Computed values

crystal & functional & remark & result \\
\hline
film of ScAl3(111) on Li2O(111) & r²SCAN+rVV10 & this method failed a lab check: work of separation & ideal work of separation (W_sep) 0.75 J m-2 \\
R-3m AgScO2(0001) on P63/mmc BN(0001) & r²SCAN+rVV10 & - & ideal work of separation (W_sep) 0.59 J m-2; minimum distance across the interface d_min 2.45 Å; interface dipole barrier 0.62 eV \\
RhAs/GaAs(001) & DFT-r2SCAN & - & interfacial energy σ 0.87 J m-2 \\
monolayer WSi2N4 on TiTe2 & r²SCAN+rVV10 & - & unrelaxed work of separation W_sep 0.280 J m-2; interlayer distance 3.572 Å; WF of the contact 5.025 eV; E_vac(with sheet) − E_vac(without sheet) -0.168 eV \\